ilmenite-type NaMnCl3, +1.5% biaxial strain in the (11-20) plane; SevenNet-l3i5 (machine-learned potential) (remark: without LO-TO splitting); top optical phonon: 233 cm-1
BaTlSe6I [P-6m2]; SevenNet-0 (machine-learned potential) (remark: without LO-TO splitting); top optical phonon: 290 cm-1
Sr2CaO3 [P-3m1], +1% biaxial strain in the (0001) plane; GGA-PBEsol (remark: without LO-TO splitting); top optical phonon: 457 cm-1
cadmium mercury zinc sulfide (CdHg4Zn3S8) [R3m, rhombohedral]; PET-OMat-S (machine-learned potential) (remark: without LO-TO splitting); top optical phonon: 311 cm-1
Al2B3P4N [R3m]; PET-OMAD-S (machine-learned potential) (remark: without LO-TO splitting); top optical phonon: 958 cm-1
strontium magnesium platinum germanide (SrMgPtGe2) [I-4m2, tetragonal], +2.25% biaxial strain in the (001) plane; PET-MAD-S 1.6 (machine-learned potential) (remark: without LO-TO splitting); top optical phonon: 280 cm-1
cesium rubidium lithium sulfide (CsRbLi2S2) [P4mm, tetragonal]; GGA-PBEsol (remark: without LO-TO splitting); top optical phonon: 389 cm-1
rubidium potassium lanthanum chloride (RbK2LaCl6) [R3, rhombohedral]; MACE-MPA-0 (machine-learned potential) (remark: without LO-TO splitting); top optical phonon: 229 cm-1
scandium sulfide (Sc2S3) [R-3, rhombohedral], at 0.5 GPa; r²SCAN (remark: without LO-TO splitting); top optical phonon: 356 cm-1
platinum gold nickel silicide (PtAuNi2Si2) [P3m1, trigonal]; GGA-PBEsol (remark: without LO-TO splitting); top optical phonon: 394 cm-1
strontium tantalum oxide (SrTa2O6) [P4/mmm, tetragonal]; DFT-LDA (remark: without LO-TO splitting); top optical phonon: 917 cm-1
indium gallium aluminum antimonide (InGa2Al2Sb5) [Imm2, orthorhombic]; GGA-PBEsol (remark: without LO-TO splitting); top optical phonon: 309 cm-1
sodium scandium bismuth oxide (NaScBi2O6) [R3, rhombohedral]; r²SCAN+D3(BJ) (remark: without LO-TO splitting); top optical phonon: 571 cm-1
LuMoO4Cl [P-1, triclinic], +2% biaxial strain in the (001) plane; r²SCAN (remark: without LO-TO splitting); top optical phonon: 954 cm-1
strontium magnesium phosphide (SrMg5P4) [P-3m1, trigonal]; GGA-PBEsol (remark: without LO-TO splitting); top optical phonon: 346 cm-1
lanthanum bismuth scandium oxide (LaBiSc2O6) [R3, rhombohedral]; GGA-PBEsol (remark: without LO-TO splitting); top optical phonon: 665 cm-1
TiSnS3Se [Pm, monoclinic]; r²SCAN+D3(BJ) (remark: without LO-TO splitting); top optical phonon: 347 cm-1
intermetallic Co2HfGa [P4/mmm, tetragonal], -3% biaxial strain in the (001) plane; r²SCAN (remark: without LO-TO splitting); top optical phonon: 262 cm-1
In3Al2P3As2 [R3m, rhombohedral], at 1.5 GPa; r²SCAN (remark: without LO-TO splitting); top optical phonon: 448 cm-1
intermetallic Nb2Pd3 [Immm, orthorhombic], +1.5% uniaxial strain along [010]; MACE-MPA-0 (machine-learned potential) (remark: without LO-TO splitting); top optical phonon: 179 cm-1
PbGe2SSeTe [I4mm, tetragonal]; r²SCAN (remark: without LO-TO splitting); top optical phonon: 251 cm-1
Ga3AlAs3Sb [Amm2, orthorhombic]; MACE-MPA-0 (machine-learned potential) (remark: without LO-TO splitting); top optical phonon: 316 cm-1
yttrium tungsten nitride (YWN3) [R3c, rhombohedral], -3% uniaxial strain along [11-20]; r²SCAN (remark: without LO-TO splitting); top optical phonon: 992 cm-1
intermetallic HfTiAg [P4/nmm, tetragonal]; GGA-PBEsol (remark: without LO-TO splitting); top optical phonon: 281 cm-1